{"formula": "gas-phase dissociative ionization e⁻ + Ti(NEtMe)3 → Ti(NEtMe)2⁺ (rearranged) + NEtMe + 2 e⁻", "xc": "ωB97M-V//ωB97X-D3(BJ)", "remark": "not checked against measurements", "thermochemical threshold energy at 0 K [eV]": 8.74}
{"formula": "gas-phase dipolar dissociation e⁻ + Ti(SiH3)Cl3 → TiCl3⁻ + SiH3⁺ + e⁻", "xc": "B2GP-PLYP-D3(BJ)//ωB97X-D3(BJ)", "remark": "not checked against measurements", "thermochemical threshold energy at 0 K [eV]": 7.87}
{"formula": "the gas-phase dissociative electron attachment e⁻ + Al(OEt) → Al + OEt⁻", "xc": "CCSD(T)//ωB97X-D3(BJ)", "remark": "not checked against measurements", "thermochemical threshold energy at 0 K [eV]": 3.42}
{"formula": "the gas-phase dissociative ionization e⁻ + PtOBr2 → PtBr2⁺ + O + 2 e⁻", "xc": "r²SCAN-D4//ωB97X-D3(BJ)", "remark": "not checked against measurements; a ground state's spin is unsure", "thermochemical threshold energy at 0 K [eV]": 13.01}
{"formula": "gas-phase dissociative ionization e⁻ + HfCl4(NHMe2) → HfCl4 + HNMe2⁺ + 2 e⁻", "xc": "B2GP-PLYP-D3(BJ)//ωB97X-D3(BJ)", "remark": "not checked against measurements", "thermochemical threshold energy at 0 K [eV]": 9.39}
{"formula": "formation of the MnCl2⁺/O⁻ ion pair in electron collisions with free MnOCl2 molecules", "xc": "ωB97M-V//ωB97X-D3(BJ)", "remark": "not checked against measurements; unsure, as CCSD(T) disagrees", "thermochemical threshold energy at 0 K [eV]": 11.43}
{"formula": "gas-phase dissociative electron attachment e⁻ + BEtCl2 → BCl2⁻ + C2H5", "xc": "PBE0-D3(BJ)//ωB97X-D3(BJ)", "remark": "not checked against measurements", "thermochemical threshold energy at 0 K [eV]": 3.08}
{"formula": "formation of the LuCl2⁺/Cl⁻ ion pair in electron collisions with free LuCl3 molecules", "xc": "r²SCAN-D4//ωB97X-D3(BJ)", "remark": "not checked against measurements", "thermochemical threshold energy at 0 K [eV]": 8.62}
{"formula": "gas-phase dissociative electron attachment e⁻ + ZrCp → Zr + Cp⁻", "xc": "ωB97M-V//ωB97X-D3(BJ)", "remark": "not checked against measurements; a ground state's spin is unsure; an atom's spin-orbit lowering may be too small", "thermochemical threshold energy at 0 K [eV]": 2.20}
{"formula": "gas-phase ion-pair formation e⁻ + AlH2(nPr) → AlH(nPr)⁺ + H⁻ + e⁻", "xc": "ωB97M-V//ωB97X-D3(BJ)", "remark": "not checked against measurements", "thermochemical threshold energy at 0 K [eV]": 8.97}
{"formula": "the gas-phase dissociative ionization e⁻ + InCl2(NMe3) → InCl(NMe3)⁺ + Cl + 2 e⁻", "xc": "ωB97M-V//ωB97X-D3(BJ)", "remark": "not checked against measurements", "thermochemical threshold energy at 0 K [eV]": 10.22}
{"formula": "gas-phase dissociative electron attachment e⁻ + Mo(NtBu)2Me2 → Mo(NtBu)2Me + CH3⁻", "xc": "ωB97M-V//ωB97X-D3(BJ)", "remark": "not checked against measurements", "thermochemical threshold energy at 0 K [eV]": 2.89}
{"formula": "gas-phase dissociative electron attachment e⁻ + Si(allyl)Cl3 → SiCl3 + allyl⁻", "xc": "ωB97M-V//ωB97X-D3(BJ)", "remark": "not checked against measurements", "thermochemical threshold energy at 0 K [eV]": 2.88}
{"formula": "gas-phase dissociative ionization e⁻ + Sn(OMe)3 → Sn(OMe)2⁺ (rearranged) + OCH3 + 2 e⁻", "xc": "ωB97M-V//ωB97X-D3(BJ)", "remark": "not checked against measurements", "thermochemical threshold energy at 0 K [eV]": 9.49}
{"formula": "gas-phase ion-pair formation e⁻ + Mg(thd) → Mg⁺ + thd⁻ + e⁻", "case": "thd: 2,2,6,6-tetramethyl-3,5-heptanedionato", "xc": "r²SCAN-D4//ωB97X-D3(BJ)", "remark": "not checked against measurements", "thermochemical threshold energy at 0 K [eV]": 8.21}
{"formula": "dissociative electron attachment to gas-phase CH3Cl yielding H⁻ and CH2Cl", "xc": "ωB97M-V//ωB97X-D3(BJ)", "remark": "not checked against measurements", "thermochemical threshold energy at 0 K [eV]": 3.43}
{"formula": "gas-phase dissociative electron attachment e⁻ + Hdmae → (CH3)2NCHCH2OH⁻ + H", "case": "parent molecule: 2-dimethylaminoethanol", "xc": "CCSD(T)//ωB97X-D3(BJ)", "remark": "not checked against measurements", "thermochemical threshold energy at 0 K [eV]": 3.61}
{"formula": "electron ionization of gaseous As(SiH3)3 with neutral loss of As(SiH3)2 to leave SiH3⁺ and 2 free electrons", "xc": "B2GP-PLYP-D3(BJ)//ωB97X-D3(BJ)", "remark": "not checked against measurements", "thermochemical threshold energy at 0 K [eV]": 10.90}
{"formula": "electron ionization of gaseous GeH2(GeH3) with neutral loss of GeH2 to leave GeH3⁺ and 2 free electrons", "xc": "CCSD(T)//ωB97X-D3(BJ)", "remark": "not checked against measurements", "thermochemical threshold energy at 0 K [eV]": 9.88}
{"formula": "gas-phase ion-pair formation e⁻ + GeH2(NMe3) → GeH2⁻ + NMe3⁺ + e⁻", "xc": "CCSD(T)//ωB97X-D3(BJ)", "remark": "not checked against measurements", "thermochemical threshold energy at 0 K [eV]": 7.99}
{"formula": "gas-phase dissociative electron attachment e⁻ + CH2Ph → C7H6 (SMILES [CH]c1ccccc1) + H⁻", "case": "parent molecule: benzyl radical", "xc": "r²SCAN-D4//ωB97X-D3(BJ)", "remark": "not checked against measurements; a ground state's spin is unsure", "thermochemical threshold energy at 0 K [eV]": 3.88}
{"formula": "gas-phase dissociative electron attachment e⁻ + SbEt2 → SbEt + C2H5⁻", "xc": "r²SCAN-D4//ωB97X-D3(BJ)", "remark": "not checked against measurements", "thermochemical threshold energy at 0 K [eV]": 2.35}
{"formula": "gas-phase ion-pair formation e⁻ + GeCl3(SMe) → GeCl2(SMe)⁺ + Cl⁻ + e⁻", "xc": "ωB97M-V//ωB97X-D3(BJ)", "remark": "not checked against measurements", "thermochemical threshold energy at 0 K [eV]": 7.84}
{"formula": "TiClBr + Cl⁺ + 2e⁻ channel in the electron ionization of gas-phase TiCl2Br", "xc": "B2GP-PLYP-D3(BJ)//ωB97X-D3(BJ)", "remark": "not checked against measurements", "thermochemical threshold energy at 0 K [eV]": 17.34}
{"formula": "the gas-phase dissociative ionization e⁻ + InHBr → InH⁺ + Br + 2 e⁻", "xc": "PBE0-D3(BJ)//ωB97X-D3(BJ)", "remark": "not checked against measurements", "thermochemical threshold energy at 0 K [eV]": 10.23}
{"formula": "formation of the SiH(AsH3)⁺/H⁻ ion pair in electron collisions with free SiH2(AsH3) molecules", "xc": "B2GP-PLYP-D3(BJ)//ωB97X-D3(BJ)", "remark": "not checked against measurements", "thermochemical threshold energy at 0 K [eV]": 9.42}
{"formula": "the gas-phase dissociative electron attachment e⁻ + TiF4(AsH3) → TiF3(AsH3)⁻ + F", "xc": "PBE0-D3(BJ)//ωB97X-D3(BJ)", "remark": "not checked against measurements", "thermochemical threshold energy at 0 K [eV]": 4.61}
{"formula": "dissociative electron attachment to gas-phase SeHCl yielding Cl⁻ and SeH", "xc": "CCSD(T)//ωB97X-D3(BJ)", "remark": "not checked against measurements", "thermochemical threshold energy at 0 K [eV]": -1.07}
{"formula": "gas-phase ion-pair formation e⁻ + nacnac → CH3NC(CH3)CHC(CH3)NCH2⁺ + H⁻ + e⁻", "case": "parent molecule: the neutral radical of the N,N'-dimethyl-2,4-pentanediiminato ligand", "xc": "B2GP-PLYP-D3(BJ)//ωB97X-D3(BJ)", "remark": "not checked against measurements; spin-contaminated", "thermochemical threshold energy at 0 K [eV]": 8.89}
{"formula": "gas-phase electron-impact dissociative ionization e + GeH2F → GeHF⁺ + H + 2e", "xc": "PBE0-D3(BJ)//ωB97X-D3(BJ)", "remark": "not checked against measurements", "thermochemical threshold energy at 0 K [eV]": 11.52}
{"formula": "the gas-phase dissociative ionization e⁻ + CH3I → CH2I⁺ + H + 2 e⁻", "xc": "ωB97M-V//ωB97X-D3(BJ)", "thermochemical threshold energy at 0 K [eV]": 12.65}
{"formula": "gas-phase dissociative ionization e⁻ + HfCl3(OEt) → HfCl2(OEt)⁺ + Cl + 2 e⁻", "xc": "B2GP-PLYP-D3(BJ)//ωB97X-D3(BJ)", "remark": "not checked against measurements", "thermochemical threshold energy at 0 K [eV]": 12.32}